According to PBEsol on HSE06 geometries, Sn on Hf's site next to Ti on Hf's site in monoclinic HfO2 in P21/c (charge +1, spin 1/2, about C1 symmetry, nucleus: Ti with 7 O at 1.89 to 2.24 Å, part of the defect, 2.06 Å from the atom with the most spin) (remark: transition-metal guests' couplings missed their lab check; the orbital term is left out, and may be large) has a ⁴⁷Ti anisotropic hyperfine coupling b (A∥ = a + 2b) of -0.14 MHz. At the DFT-r2SCAN level, an In atom (bonded to 5 O at 2.09 to 2.20 Å) in amorphous oxide of In and Ga in the atomic ratio 1:2 (defect-free, quenched sample 7) (remark: such values missed their lab check, which had only other elements; a learned potential made the glass) shows a ¹¹⁵In NQCC (C_Q) of -56 MHz and an asymmetry parameter of the nuclear quadrupole interaction of 0.75. At the LAK on r²SCAN+rVV10 geometries level, HfS2 in space group P-3m1 doped to 6.2×10²⁰ cm⁻³ with V on the Hf sublattice (4.17% of sites) (bulk layered crystal, periodic array of neutral dopants, at the undoped r2SCAN+rVV10 lattice, no spin-orbit coupling) (remark: not checked against measurements) shows an energy shift upon doping of the lowest majority-spin level of the split conduction band minimum of 0.051 eV, a percentage spectral weight in the lowest-lying majority-spin level of the split conduction band bottom of 73 %, a doping-induced shift of the second-lowest majority-spin CBM sublevel of 0.219 eV and a share of spectral weight in the second-lowest sublevel of the split CBM, majority spin of 9 %. According to optB88-vdW//rev-vdW-DF2, the reaction Ru(C6H6)(chd)* → Ru(cyclo[CCHCHCHCHCH])(chd)* + H* on Ru(10-15) precovered with 5.9 CO per nm² (1.69 nm² cell, chd: 1,3-cyclohexadiene) (remark: the same calculation in rev-vdW-DF2 missed its lab check on clean surfaces' barriers; an adsorbate's ring lies on the surface, and has nearly left its metal) has an activation barrier relative to the adsorbed reactant of 0.65 eV. At the binary-encounter-Bethe (BEB) theory on G0W0 levels//ωB97X-D3(BJ) level, gaseous NEt (name: ethylnitrene) (remark: not checked against measurements) shows a Maxwellian-averaged ionization rate coefficient at an electron temperature of 2 eV of 9.2e-17 m³/s, a Maxwellian-averaged ionization rate coefficient at an electron temperature of 3 eV of 9.6e-16 m³/s, a Maxwellian-averaged ionization rate coefficient at an electron temperature of 5 eV of 7.7e-15 m³/s and a Maxwellian-averaged ionization rate coefficient at an electron temperature of 10 eV of 4.6e-14 m³/s. According to LAK on r²SCAN geometries, a Ga atom (bonded to 4 O; to 5 O without the defect; 3.31 Å from the defect) at an O vacancy with one H 2.1 Å away (charge -1; as H on metal; the missing O was bonded to 3 Ga; the metals nearest to the vacant site are Ga at 1.7 Å, In at 1.7 Å, Ga at 2.7 Å, Ga at 3.3 Å and Ga at 3.4 Å) in amorphous In-Ga oxide (In:Ga = 1:1) (remark: such values missed their lab check; a learned potential made the glass; metals trap two of the electrons, and in HSE06 such forms are almost never as stable as charge +1; includes a lasting rearrangement of the glass) has a ⁷¹Ga NMR quadrupolar coupling parameter C_Q of 11.5 MHz. At the DFT-r2SCAN level, a single O atom inserted into amorphous Ti47N33O20 (mean over cells, without zero-point energy) (remark: not checked against measurements; the glass itself settled at a site, which makes this unsure; a cell of the glass isn't fully settled; the settled glass's own saddles weren't calculated, which makes the barrier unsure; a most stable site has a host atom moved to another place, and a lower one may have been missed; one hop may have a higher saddle; an unconverged hop may be higher; exchange with the host's own atoms wasn't searched, and may be easier; for H in metallic glasses such barriers are mostly above the measured ones; a learned potential made the glass) shows a diffusion activation energy ED of 2.77 eV. According to rev-vdW-DF2, CH3CHI adsorbed on Rh(111) precovered with 1.9 (EtCp) per nm² (1.57 nm² cell) has an adsorbate net charge from Bader charge analysis of -0.12 e, a change in surface work function after adsorption of -0.01 eV and a harmonic ν_max of the adsorbate of 2973 cm^-1.